Simulation summary

I₆NbO₁₈Rb₂ in R3̄ by r2SCAN meta-GGA => volume 16.5 Å³ per atom
CeLi₂Rb₂S₄ in C2/m by r2SCAN+rVV10 => volume 24.4 Å³ per atom
GeN₅TaTb₂ in Cmc2₁ by r2SCAN meta-GGA => volume 12.1 Å³ per atom
AsSc₄Se₂ in Cmcm by r2SCAN meta-GGA => volume 21.0 Å³ per atom
AuBr₈Hg₂K in P1̄ by r2SCAN+rVV10 => volume 33.1 Å³ per atom
AgAu₂Pd₃ in Cmmm by r2SCAN meta-GGA => volume 16.1 Å³ per atom
CrSe₃Sn in P2₁/m by r2SCAN+rVV10 => volume 23.4 Å³ per atom
K₂NpS₃ in C2/m by r2SCAN+rVV10 => volume 27.2 Å³ per atom
AgMgPd₂Sc₄ in R3̄m by r2SCAN meta-GGA => volume 19.4 Å³ per atom
BaGa₂Ni in R3̄m by r2SCAN meta-GGA => volume 22.6 Å³ per atom
Au₂Sb₂Te in Cmc2₁ by r2SCAN+rVV10 => volume 25.4 Å³ per atom
F₈H₂SbTl in C2/m by r2SCAN+rVV10 => volume 14.5 Å³ per atom
F₈NiPt₂ in C2/m by r2SCAN+U => volume 12.7 Å³ per atom
GaLaO₅Zr in C2/c by r2SCAN meta-GGA => volume 14.0 Å³ per atom
Mn₃Na₄NbS₈ in R3̄m by r2SCAN meta-GGA => volume 19.1 Å³ per atom
K2Fe(TeO4)2·2H2O in P-1 by r2SCAN+U => volume 13.7 Å³ per atom